Relaxed structures from a DFT study of these cases:
- an O vacancy with added NH near the interface of HfO2/SiO2 on Si(001) (model 2)
- an O vacancy near the interface of HfO2/SiO2 on Si(001) (model 2)

They can include metastable forms and reference structures, such as a clean host or a free molecule. Learned potentials proposed many of the starting structures, and made any amorphous part.

A periodic cell (H5Hf33NO129Si122, charge -1, net moment 1 μB), relaxed in r2SCAN:
290
Lattice="10.8885 0 0 0 10.8885 0 -0.2638 -0.329 39.0348" pbc="T T T"
O 7.951 7.991 0.176
O 2.747 8.064 0.233
O 2.668 2.577 0.333
Si 7.359 1.634 0.64
Si 1.655 6.894 0.597
Si 9.025 9.177 0.557
Si 1.58 1.426 0.737
Si 8.976 3.44 0.724
Si 6.844 6.885 0.675
Si 3.846 9.187 0.737
Si 3.746 3.713 0.799
Si 10.779 8.025 1.732
Si 5.466 2.526 1.852
Si 8.029 5.242 1.906
Si 10.775 2.531 1.956
Si 2.674 10.726 2.035
Si 8.096 10.761 2.037
Si 2.621 5.314 2.067
Si 5.37 8.033 2.077
Si 9.465 6.64 3.199
Si 4.096 1.206 3.31
Si 1.209 3.941 3.343
Si 6.696 3.92 3.322
Si 1.22 9.34 3.262
Si 9.521 1.149 3.39
Si 4.024 6.632 3.404
Si 6.703 9.435 3.397
Si 2.668 2.577 4.628
Si 8.118 8.005 4.623
Si 8.099 2.556 4.655
Si 5.366 5.254 4.726
Si 10.764 5.314 4.675
Si 2.605 8.012 4.658
Si 10.844 10.678 4.725
Si 5.352 10.756 4.758
Si 1.331 1.197 6.016
Si 9.429 3.928 6.035
Si 6.752 6.648 6.016
Si 1.267 6.65 6.031
Si 3.963 9.365 6.047
Si 6.745 1.227 6.061
Si 3.989 3.913 6.066
Si 9.45 9.338 6.055
Si 5.381 2.574 7.413
Si 10.832 2.56 7.351
Si 2.628 5.296 7.393
Si 8.083 5.29 7.393
Si 5.356 7.994 7.364
Si 10.812 7.99 7.407
Si 2.64 10.732 7.412
Si 8.087 10.724 7.393
Si 4.022 1.197 8.748
Si 9.464 1.21 8.728
Si 1.278 3.923 8.743
Si 6.719 9.343 8.736
Si 6.736 3.948 8.778
Si 9.443 6.635 8.758
Si 3.997 6.654 8.76
Si 1.277 9.359 8.764
Si 2.669 2.576 10.07
Si 8.147 2.599 10.102
Si 5.357 5.299 10.12
Si 10.788 5.267 10.099
Si 2.649 8.024 10.132
Si 8.081 7.993 10.101
Si 5.367 10.706 10.08
Si 10.765 10.696 10.087
Si 1.27 1.193 11.349
Si 6.771 1.185 11.369
Si 1.237 6.64 11.443
Si 4.022 3.914 11.47
Si 9.479 3.952 11.548
Si 6.728 6.653 11.491
Si 9.407 9.348 11.493
Si 4.025 9.389 11.501
Si 2.594 -0.101 12.747
Si 5.455 2.514 12.733
Si 0.02 2.525 12.783
Si 2.611 5.284 12.761
Si 10.747 7.961 12.839
Si 8.048 10.753 12.809
Si 8.055 5.3 12.904
Si 5.419 8.049 12.86
Si 9.48 1.204 14.101
Si 3.978 1.279 14.069
Si 3.995 6.641 14.089
Si 1.261 9.38 14.086
Si 6.737 3.82 14.226
Si 1.375 3.859 14.188
Si 9.347 6.703 14.332
Si 6.682 9.501 14.298
Si 4.964 4.91 15.298
Si 10.552 4.952 15.342
Si 3.388 3.139 15.397
Si 2.826 8.212 15.357
Si 10.641 10.558 15.419
Si 8.363 2.662 15.549
Si 4.902 10.575 15.505
Si 8.29 8.475 15.672
O 3.902 9.331 15.886
O 9.532 9.487 16.03
N 9.448 3.87 16.122
H 0.404 0.31 16.599
O 0.569 5.416 16.61
H 5.274 5.261 16.717
O 2.15 7.581 16.71
O 7.992 1.815 16.919
O 5.073 0.419 16.977
O 3.785 2.729 16.987
H 9.793 3.655 17.054
O 7.57 8.32 17.174
Si 1.228 6.537 17.491
Si 4.639 1.696 17.885
O 0.007 7.355 18.175
Si 7.575 1.435 18.43
O 2.114 5.662 18.547
O 6.064 2.061 18.628
Si 7.576 9.078 18.605
O 7.553 10.69 18.56
O 3.574 1.484 19.133
O 3.899 7.434 19.11
O 8.881 8.569 19.448
O 4.191 9.961 19.422
O 8.644 2.032 19.52
O 6.339 8.499 19.524
Si 10.352 7.891 19.578
Si 3.066 6.185 19.718
Si 4.77 8.54 19.895
Si 3.639 0.336 20.231
O 4.161 5.147 20.259
O 0.579 8.768 20.29
O 9.986 6.582 20.54
O 10.469 3.787 20.566
Si 9.639 2.381 20.784
O 6.774 5.793 20.757
O 2.028 6.568 20.939
O 2.229 -0.125 20.951
O 10.724 1.135 20.977
Si 5.412 5.106 21.28
O 4.572 0.703 21.489
O 4.266 8.375 21.454
Hf 8.262 6.726 21.643
O 5.579 3.557 21.676
Hf 1.958 8.514 21.721
O 6.983 10.482 21.738
Hf 0.243 5.246 21.806
Si 1.01 0.543 21.909
O 8.778 2.431 22.172
O 9.112 8.66 22.243
Si 5.682 0.232 22.521
O 6.825 7.958 22.627
Si 7.7 9.359 22.676
O 0.673 10.022 22.694
O 9.178 5.458 22.767
O 5.075 5.753 22.795
O 1.646 1.598 22.911
O 0.568 7.361 22.978
O -0.014 3.744 23.079
O 2.046 5.02 23.128
O 6.076 1.501 23.467
O 2.914 8.202 23.537
Hf 5.403 3.542 23.611
Hf 4.919 7.728 23.611
O 5.374 9.992 23.682
Hf 9.108 3.321 23.908
Hf 10.379 8.859 24.032
Hf 1.617 3.199 24.12
O 8.103 10.035 24.094
O 3.683 2.797 24.31
O 7.199 3.992 24.268
Hf 1.962 6.561 24.467
O 8.957 7.72 24.976
Hf 6.682 0.384 25.228
O -0.126 2.409 25.2
O 3.82 6.54 25.173
O 8.269 1.857 25.261
O 6.146 7.518 25.273
O 0.655 5.224 25.356
O 0.072 10.251 25.422
O 0.661 7.826 25.621
O 5.219 4.365 25.854
O 9.098 4.481 25.907
O 2.05 3.335 26.142
Hf 9.975 6.337 26.122
O 5.834 1.947 26.151
Hf 9.813 0.831 26.284
Hf 3.926 2.729 26.411
Hf 7.176 3.597 26.389
Hf 7.512 8.555 26.43
O 5.71 10.031 26.444
O 8.219 10.484 26.554
Hf 5.171 6.289 26.748
Hf 0.226 3.707 27.019
O 3.341 0.952 27.248
O 3.109 8.768 27.23
Hf 1.213 9.422 27.157
O 6.849 5.23 27.523
O 8.966 7.546 27.479
O 9.737 2.322 27.679
O 6.278 7.767 27.832
O 0.079 0.056 27.883
O -0.176 5.54 27.865
Hf 4.502 10.11 28.133
O 3.836 6.187 28.246
O 7.247 2.792 28.295
O 3.875 3.479 28.317
O 1.119 2.722 28.528
O 0.75 8.008 28.475
O 6.472 10.111 29.07
Hf 2.892 1.862 29.166
O 2.334 10.049 29.194
Hf 9.931 7.113 29.295
Hf 2.727 7.703 29.267
O 4.616 0.831 29.428
Hf 10.517 1.373 29.444
Hf 7.173 4.486 29.512
O 8.621 0.759 29.638
Hf 6.612 1.267 29.566
O 4.464 8.6 29.647
O 8.88 5.431 29.743
Hf 6.413 8.117 29.872
Hf 4.134 4.764 30
O 5.938 6.025 29.986
O 8.552 8.414 30.073
O 5.657 3.19 30.25
O 1.504 1.241 30.49
O 2.716 6.024 30.517
O 2.907 3.257 30.807
O 10.508 10.462 30.792
O 10.495 2.83 31.042
O -0.157 6.427 30.999
O 1.824 8.215 31.084
Hf 1.639 10.184 31.187
Hf 8.529 10.307 31.245
O 7.854 3.788 31.356
O 7.01 1.098 31.505
Hf 9.704 4.703 31.569
O 6.782 9.187 31.661
Hf 1.389 2.714 32.026
O 4.954 4.746 32.127
O 3.392 10.375 32.053
Hf 6.141 2.873 32.309
Hf 1.553 6.521 32.259
O 0.808 4.574 32.482
O 5.37 7.435 32.595
O 1.141 0.73 32.907
O 4.675 1.627 32.857
Si 6.191 8.742 33.119
Si 4.752 6.013 33.156
O 8.861 10.344 33.214
Si 4.2 0.148 33.273
O 9.009 5.375 33.271
O 3.185 6.237 33.363
O 0.58 7.601 33.587
O 5.332 9.963 33.739
O 7.413 8.428 34.143
O 6.566 3.331 34.166
Si 1.679 0.922 34.427
O 1.6 2.62 34.37
O 3.17 0.35 34.549
O 5.635 5.775 34.475
Si 8.554 9.538 34.593
Si 9.251 5.145 34.843
O 10.204 3.817 34.984
Si 0.043 7.648 35.097
Si 6.404 4.547 35.2
O 9.922 8.913 35.214
Si 0.813 3.573 35.523
O 10.035 6.369 35.513
O 0.768 0.399 35.635
O 1.637 4.915 35.746
O 7.887 4.973 35.679
O 7.901 10.394 35.816
O 1.339 7.548 36.1
O 5.486 4.26 36.491
Si 1.942 6.174 36.75
O 0.745 2.665 36.853
O 3.561 6.184 36.915
Si 0.239 1.126 37.004
O 9.527 1.079 37.071
Si 8.352 -0.021 37.299
Si 4.69 5.189 37.552
O 7.126 0.684 38.109
O 1.156 5.881 38.148
O 8.996 9.643 38.165
O 0.861 0.454 38.32
H 9.088 3.494 38.369
O 5.771 6.06 38.375
O 3.929 4.118 38.462
H 4.212 9.452 38.563

A periodic cell (H5Hf33NO129Si122, charge -2), relaxed in r2SCAN:
290
Lattice="10.8885 0 0 0 10.8885 0 -0.2638 -0.329 39.0348" pbc="T T T"
O 7.947 7.992 0.174
O 2.748 8.066 0.229
O 2.666 2.58 0.328
Si 7.357 1.631 0.647
Si 1.656 6.897 0.601
Si 9.023 9.175 0.564
Si 1.578 1.431 0.745
Si 8.972 3.438 0.734
Si 6.841 6.887 0.684
Si 3.844 9.188 0.746
Si 3.746 3.711 0.804
Si 10.779 8.025 1.736
Si 5.467 2.525 1.856
Si 8.025 5.243 1.911
Si 10.774 2.533 1.963
Si 2.672 10.729 2.04
Si 8.097 10.761 2.041
Si 2.622 5.315 2.068
Si 5.368 8.035 2.084
Si 9.464 6.641 3.203
Si 4.096 1.207 3.316
Si 1.21 3.944 3.348
Si 6.693 3.92 3.328
Si 1.218 9.343 3.267
Si 9.52 1.151 3.397
Si 4.022 6.635 3.411
Si 6.704 9.436 3.403
Si 2.669 2.581 4.627
Si 8.12 8.006 4.623
Si 8.098 2.558 4.653
Si 5.365 5.258 4.727
Si 10.764 5.317 4.676
Si 2.603 8.016 4.657
Si 10.844 10.681 4.727
Si 5.353 10.758 4.76
Si 1.333 1.201 6.016
Si 9.428 3.93 6.035
Si 1.267 6.655 6.033
Si 6.753 6.652 6.016
Si 3.962 9.367 6.048
Si 6.746 1.232 6.063
Si 3.989 3.916 6.067
Si 9.45 9.34 6.057
Si 10.833 2.565 7.347
Si 5.382 2.579 7.41
Si 2.629 5.299 7.389
Si 8.084 5.294 7.389
Si 5.357 7.997 7.36
Si 10.812 7.994 7.405
Si 2.641 10.736 7.41
Si 8.088 10.727 7.389
Si 4.023 1.201 8.745
Si 9.465 1.215 8.724
Si 1.279 3.927 8.741
Si 6.721 9.345 8.732
Si 6.738 3.952 8.776
Si 9.443 6.64 8.755
Si 3.998 6.658 8.758
Si 1.279 9.362 8.762
Si 2.672 2.582 10.064
Si 8.15 2.605 10.096
Si 5.358 5.303 10.116
Si 10.79 5.272 10.093
Si 2.651 8.029 10.126
Si 8.082 7.998 10.095
Si 5.368 10.709 10.074
Si 10.767 10.701 10.081
Si 1.273 1.199 11.343
Si 6.773 1.19 11.361
Si 1.238 6.647 11.438
Si 4.024 3.918 11.467
Si 9.482 3.958 11.544
Si 6.731 6.659 11.487
Si 4.026 9.394 11.496
Si 9.408 9.353 11.488
Si 2.596 -0.095 12.738
Si 5.457 2.518 12.724
Si 0.025 2.533 12.775
Si 2.613 5.289 12.752
Si 10.748 7.968 12.831
Si 8.049 10.76 12.8
Si 8.06 5.306 12.899
Si 5.419 8.055 12.852
Si 9.483 1.211 14.091
Si 3.982 1.283 14.063
Si 3.997 6.647 14.081
Si 1.264 9.384 14.078
Si 6.742 3.823 14.217
Si 1.384 3.863 14.182
Si 9.354 6.708 14.329
Si 6.683 9.508 14.29
Si 4.968 4.914 15.286
Si 10.562 4.957 15.338
Si 2.829 8.218 15.349
Si 3.394 3.144 15.387
Si 10.642 10.563 15.406
Si 8.371 2.669 15.539
Si 4.903 10.579 15.499
Si 8.292 8.483 15.661
O 3.902 9.337 15.885
O 9.533 9.495 16.026
N 9.455 3.876 16.117
H 0.405 0.316 16.587
O 0.574 5.417 16.615
H 5.285 5.269 16.704
O 2.152 7.584 16.702
O 8.004 1.824 16.913
O 5.075 0.424 16.974
O 3.785 2.732 16.983
H 9.79 3.667 17.053
O 7.567 8.333 17.164
Si 1.238 6.54 17.491
Si 4.646 1.704 17.878
O 0.021 7.354 18.186
Si 7.583 1.448 18.423
O 6.072 2.076 18.617
O 2.132 5.676 18.55
Si 7.585 9.091 18.594
O 7.554 10.704 18.555
O 3.591 1.5 19.14
O 3.897 7.465 19.128
O 8.904 8.601 19.42
O 4.223 9.984 19.444
O 8.648 2.05 19.518
O 6.356 8.503 19.523
Si 10.358 7.901 19.582
Si 3.07 6.209 19.728
Si 4.79 8.556 19.914
Si 3.649 0.355 20.242
O 4.168 5.178 20.275
O 0.59 8.775 20.293
O 9.977 6.596 20.547
O 10.471 3.818 20.562
Si 9.641 2.411 20.783
O 6.778 5.811 20.781
O 2.229 -0.101 20.942
O 2.027 6.583 20.947
O 10.724 1.164 20.98
Si 5.413 5.13 21.302
O 4.565 0.716 21.518
O 4.297 8.389 21.474
O 5.568 3.579 21.689
Hf 8.269 6.735 21.676
Hf 1.95 8.535 21.742
O 6.98 10.486 21.699
Hf 0.255 5.269 21.813
Si 1.015 0.568 21.907
O 8.776 2.474 22.167
O 9.133 8.656 22.192
Si 5.708 0.248 22.515
Si 7.75 9.399 22.642
O 6.86 7.996 22.668
O 0.681 10.047 22.689
O 9.2 5.476 22.803
O 5.085 5.783 22.813
O 1.655 1.621 22.906
O 0.571 7.394 22.987
O 0.004 3.75 23.065
O 2.05 5.05 23.141
O 6.122 1.517 23.448
Hf 5.416 3.519 23.625
Hf 4.937 7.734 23.627
O 2.935 8.228 23.552
O 5.442 10.021 23.703
Hf 9.123 3.355 23.909
Hf 10.345 8.915 24.041
O 8.265 10.155 23.982
Hf 1.634 3.223 24.119
O 3.689 2.776 24.306
O 7.207 4.013 24.272
Hf 1.949 6.597 24.481
O 8.925 7.794 25.007
Hf 6.729 0.361 25.204
O -0.109 2.444 25.204
O 3.809 6.54 25.183
O 8.284 1.881 25.255
O 6.135 7.505 25.31
O 0.641 5.256 25.356
O 0.114 10.293 25.427
O 0.653 7.861 25.65
O 5.217 4.336 25.857
O 9.101 4.503 25.919
O 5.848 1.921 26.134
O 2.071 3.376 26.14
Hf 9.951 6.378 26.118
Hf 9.822 0.855 26.267
Hf 3.924 2.67 26.414
Hf 7.179 3.584 26.386
Hf 7.456 8.566 26.51
O 5.728 10.03 26.467
O 8.242 10.478 26.52
Hf 5.157 6.254 26.747
Hf 0.238 3.74 27.012
O 3.302 0.88 27.181
Hf 1.218 9.46 27.15
O 3.094 8.721 27.291
O 6.846 5.219 27.525
O 8.926 7.528 27.512
O 9.735 2.347 27.669
O 0.052 0.063 27.885
O -0.152 5.58 27.864
O 6.19 7.747 27.882
Hf 4.517 10.062 28.141
O 3.803 6.099 28.232
O 7.249 2.783 28.297
O 3.858 3.37 28.325
O 1.119 2.702 28.508
O 0.744 8.076 28.508
Hf 2.824 1.711 29.137
O 6.465 10.059 29.101
Hf 2.721 7.607 29.231
O 2.364 10.246 29.184
Hf 9.92 7.124 29.294
O 4.642 0.83 29.358
Hf 10.478 1.385 29.43
Hf 6.612 1.256 29.55
Hf 7.164 4.48 29.512
O 8.608 0.715 29.601
O 8.878 5.425 29.736
O 4.404 8.564 29.678
Hf 6.356 8.069 29.933
Hf 4.098 4.654 29.984
O 5.892 5.974 29.989
O 8.504 8.37 30.11
O 5.667 3.156 30.255
O 1.414 1.243 30.508
O 2.684 5.95 30.493
O 2.9 3.162 30.812
O 10.485 10.414 30.786
O 10.456 2.845 31.032
O -0.17 6.445 31.005
O 1.855 8.208 31.04
Hf 1.619 10.18 31.168
Hf 8.508 10.282 31.23
O 7.843 3.807 31.37
O 7.035 1.098 31.487
Hf 9.692 4.719 31.566
O 6.739 9.218 31.676
Hf 1.355 2.703 32.019
O 3.368 10.406 32.039
O 4.927 4.686 32.132
Hf 1.554 6.525 32.233
Hf 6.155 2.85 32.314
O 0.806 4.579 32.466
O 5.433 7.375 32.523
O 1.11 0.717 32.91
O 4.743 1.568 32.907
Si 4.759 5.983 33.121
Si 6.18 8.708 33.119
O 8.842 10.331 33.205
Si 4.185 0.113 33.286
O 9.005 5.397 33.271
O 3.202 6.269 33.323
O 0.596 7.607 33.577
O 5.251 9.862 33.762
O 7.405 8.413 34.143
O 6.585 3.338 34.167
Si 1.655 0.915 34.426
O 1.582 2.614 34.366
O 3.144 0.338 34.548
O 5.626 5.772 34.456
Si 8.547 9.529 34.587
Si 9.249 5.158 34.84
O 10.195 3.824 34.978
Si 0.054 7.651 35.086
Si 6.405 4.556 35.195
O 9.923 8.909 35.198
Si 0.803 3.574 35.52
O 10.048 6.372 35.508
O 0.752 0.398 35.642
O 1.634 4.912 35.744
O 7.883 5 35.676
O 7.898 10.381 35.816
O 1.347 7.548 36.091
O 5.488 4.269 36.485
Si 1.941 6.173 36.751
O 0.729 2.669 36.851
O 3.559 6.178 36.914
Si 0.226 1.129 37.011
O 9.514 1.077 37.07
Si 8.344 -0.029 37.303
Si 4.692 5.187 37.557
O 7.118 0.676 38.111
O 1.153 5.887 38.147
O 8.995 9.638 38.166
O 0.852 0.461 38.326
H 9.088 3.495 38.38
O 5.769 6.06 38.38
O 3.935 4.11 38.462
H 4.212 9.455 38.572

A periodic cell (H5Hf33NO129Si122), relaxed in r2SCAN:
290
Lattice="10.8885 0 0 0 10.8885 0 -0.2638 -0.329 39.0348" pbc="T T T"
O 7.947 7.992 0.18
O 2.741 8.072 0.235
O 2.66 2.58 0.336
Si 9.02 9.181 0.542
Si 7.35 1.634 0.621
Si 1.651 6.897 0.574
Si 1.569 1.429 0.723
Si 8.968 3.445 0.703
Si 6.835 6.886 0.662
Si 3.842 9.195 0.721
Si 3.741 3.718 0.781
Si 10.775 8.028 1.716
Si 5.459 2.53 1.838
Si 10.766 2.539 1.943
Si 8.024 5.244 1.894
Si 2.668 10.733 2.023
Si 8.09 10.766 2.025
Si 2.616 5.319 2.051
Si 5.364 8.039 2.065
Si 9.459 6.645 3.184
Si 1.215 9.344 3.247
Si 4.088 1.212 3.297
Si 1.203 3.95 3.327
Si 6.69 3.924 3.309
Si 9.513 1.156 3.376
Si 4.018 6.637 3.389
Si 6.695 9.442 3.383
Si 2.659 2.584 4.62
Si 8.11 8.011 4.614
Si 8.092 2.561 4.65
Si 5.361 5.26 4.716
Si 10.759 5.322 4.665
Si 2.599 8.017 4.65
Si 10.838 10.685 4.713
Si 5.345 10.763 4.749
Si 1.323 1.202 6.007
Si 9.425 3.937 6.027
Si 1.26 6.656 6.025
Si 6.745 6.654 6.007
Si 9.443 9.347 6.046
Si 3.958 9.372 6.04
Si 6.737 1.231 6.055
Si 3.983 3.921 6.057
Si 5.375 2.581 7.413
Si 10.825 2.566 7.351
Si 2.623 5.304 7.394
Si 8.077 5.299 7.392
Si 5.352 8.002 7.365
Si 10.806 7.998 7.407
Si 2.634 10.74 7.412
Si 8.081 10.732 7.394
Si 4.015 1.205 8.748
Si 9.457 1.218 8.73
Si 1.271 3.931 8.743
Si 6.712 9.354 8.739
Si 6.729 3.958 8.778
Si 9.436 6.644 8.76
Si 3.992 6.662 8.762
Si 1.268 9.37 8.766
Si 2.661 2.583 10.083
Si 8.135 2.606 10.113
Si 5.355 5.311 10.133
Si 10.783 5.277 10.108
Si 2.64 8.03 10.145
Si 8.073 8.002 10.117
Si 5.361 10.717 10.094
Si 10.761 10.708 10.099
Si 1.265 1.2 11.365
Si 6.763 1.195 11.387
Si 4.018 3.926 11.48
Si 1.232 6.645 11.458
Si 6.724 6.661 11.51
Si 4.02 9.396 11.513
Si 9.403 9.36 11.507
Si 9.47 3.961 11.554
Si 2.589 -0.091 12.771
Si 0.012 2.532 12.802
Si 5.45 2.528 12.761
Si 2.606 5.296 12.79
Si 8.043 10.768 12.837
Si 8.052 5.312 12.931
Si 10.746 7.97 12.864
Si 5.413 8.057 12.889
Si 9.474 1.222 14.129
Si 3.972 1.291 14.093
Si 3.987 6.652 14.123
Si 1.257 9.392 14.11
Si 1.358 3.871 14.21
Si 6.73 3.837 14.255
Si 6.675 9.513 14.323
Si 9.344 6.716 14.361
Si 4.954 4.919 15.334
Si 3.375 3.146 15.437
Si 10.553 4.971 15.382
Si 2.812 8.224 15.399
Si 10.64 10.574 15.448
Si 4.898 10.593 15.54
Si 8.359 2.679 15.59
Si 8.28 8.489 15.707
O 3.898 9.345 15.892
O 9.529 9.498 16.034
N 9.445 3.891 16.152
H 0.404 0.323 16.626
O 0.607 5.425 16.617
O 2.125 7.612 16.745
H 5.256 5.259 16.755
O 7.984 1.826 16.941
O 5.058 0.44 16.998
O 3.773 2.737 17.013
H 9.748 3.716 17.107
O 7.554 8.339 17.191
Si 1.23 6.544 17.537
Si 4.63 1.71 17.926
O -0.014 7.321 18.212
Si 7.57 1.449 18.463
O 6.06 2.086 18.642
O 2.14 5.67 18.562
Si 7.572 9.093 18.634
O 7.527 10.705 18.566
O 3.888 7.465 19.131
O 3.568 1.497 19.165
O 8.903 8.619 19.432
O 4.218 9.988 19.447
O 8.644 2.044 19.536
O 6.342 8.498 19.542
Si 10.34 7.891 19.615
Si 3.076 6.204 19.747
Si 4.773 8.557 19.926
Si 3.635 0.344 20.266
O 4.186 5.176 20.272
O 0.589 8.76 20.298
O 10.458 3.814 20.57
O 9.954 6.594 20.581
Si 9.639 2.405 20.809
O 6.794 5.791 20.8
O 2.219 -0.122 20.961
O 10.723 1.158 20.997
O 2.027 6.57 20.958
Si 5.421 5.118 21.314
O 4.559 0.714 21.527
O 4.269 8.389 21.478
O 5.565 3.566 21.7
Hf 8.263 6.708 21.733
O 6.968 10.477 21.725
Hf 0.251 5.249 21.84
Hf 1.948 8.521 21.754
Si 1.005 0.551 21.927
O 8.766 2.457 22.185
O 9.113 8.651 22.233
Si 5.689 0.237 22.537
O 6.833 7.974 22.669
Si 7.715 9.376 22.67
O 0.66 10.027 22.701
O 9.209 5.447 22.844
O 5.08 5.772 22.82
O 1.659 1.59 22.931
O 0.565 7.374 22.999
O 0.006 3.71 23.065
O 2.043 5.032 23.15
O 6.102 1.504 23.473
Hf 5.409 3.522 23.638
Hf 4.923 7.729 23.645
O 2.918 8.213 23.563
O 5.403 10.004 23.71
Hf 9.123 3.337 23.929
Hf 1.63 3.199 24.134
Hf 10.361 8.884 24.06
O 8.171 10.092 24.05
O 3.686 2.776 24.321
O 7.205 3.996 24.283
Hf 1.954 6.575 24.494
O 8.943 7.745 25.003
Hf 6.702 0.374 25.233
O -0.117 2.421 25.217
O 3.817 6.538 25.189
O 8.275 1.864 25.273
O 6.149 7.503 25.306
O 0.639 5.234 25.36
O 0.094 10.272 25.433
O 0.653 7.842 25.644
O 5.216 4.337 25.869
O 9.1 4.484 25.93
Hf 9.963 6.346 26.135
O 5.84 1.924 26.158
O 2.061 3.358 26.153
Hf 9.814 0.839 26.29
Hf 3.917 2.678 26.432
Hf 7.178 3.584 26.403
Hf 7.477 8.544 26.493
O 5.729 10.008 26.455
O 8.227 10.468 26.541
Hf 5.165 6.253 26.761
Hf 0.234 3.717 27.032
O 3.31 0.882 27.195
Hf 1.225 9.454 27.172
O 3.1 8.717 27.288
O 6.852 5.221 27.532
O 8.945 7.533 27.507
O 9.73 2.334 27.685
O 0.053 0.055 27.895
O -0.155 5.563 27.876
O 6.227 7.746 27.874
Hf 4.517 10.062 28.145
O 3.814 6.101 28.241
O 7.247 2.783 28.308
O 3.856 3.375 28.338
O 1.117 2.692 28.523
O 0.75 8.058 28.509
O 6.462 10.061 29.102
Hf 2.831 1.716 29.153
Hf 2.726 7.608 29.243
O 2.357 10.218 29.181
Hf 9.922 7.122 29.308
O 4.638 0.822 29.373
Hf 10.48 1.375 29.448
Hf 7.166 4.477 29.527
O 8.606 0.714 29.614
Hf 6.61 1.253 29.562
O 8.877 5.428 29.745
O 4.415 8.563 29.671
Hf 6.365 8.07 29.932
Hf 4.102 4.656 30.002
O 5.899 5.978 29.995
O 8.509 8.372 30.107
O 5.666 3.154 30.266
O 1.424 1.233 30.517
O 2.688 5.95 30.504
O 2.901 3.162 30.82
O 10.486 10.411 30.788
O 10.461 2.839 31.04
O -0.166 6.44 31.012
O 1.86 8.202 31.05
Hf 1.619 10.171 31.179
Hf 8.508 10.277 31.234
O 7.846 3.8 31.377
O 7.027 1.089 31.499
Hf 9.693 4.713 31.574
O 6.744 9.203 31.68
Hf 1.358 2.698 32.026
O 3.371 10.405 32.042
O 4.929 4.686 32.142
Hf 1.557 6.518 32.242
Hf 6.154 2.842 32.323
O 0.805 4.573 32.479
O 5.417 7.376 32.542
O 1.106 0.707 32.913
O 4.732 1.574 32.922
Si 4.753 5.979 33.135
Si 6.175 8.705 33.124
O 8.849 10.325 33.207
Si 4.185 0.113 33.292
O 9.005 5.392 33.279
O 3.195 6.254 33.345
O 0.589 7.611 33.576
O 5.259 9.869 33.766
O 7.401 8.409 34.15
O 6.599 3.329 34.175
Si 1.654 0.902 34.424
O 1.582 2.602 34.371
O 5.624 5.763 34.47
O 3.139 0.323 34.556
Si 8.546 9.522 34.581
Si 9.25 5.153 34.846
O 10.193 3.816 34.99
Si 0.047 7.65 35.082
Si 6.415 4.549 35.194
O 9.913 8.903 35.213
Si 0.804 3.566 35.515
O 10.056 6.365 35.516
O 0.74 0.39 35.639
O 1.641 4.902 35.739
O 7.887 4.998 35.69
O 7.895 10.388 35.806
O 1.346 7.551 36.088
O 5.498 4.258 36.491
Si 1.94 6.171 36.725
O 0.734 2.665 36.856
O 3.558 6.185 36.908
Si 0.221 1.129 36.997
O 9.509 1.089 37.085
Si 8.34 -0.022 37.282
Si 4.689 5.188 37.532
O 7.109 0.675 38.102
O 1.158 5.883 38.134
O 8.986 9.647 38.159
O 0.843 0.455 38.319
H 9.082 3.506 38.354
O 5.758 6.063 38.373
O 3.928 4.12 38.452
H 4.209 9.462 38.55
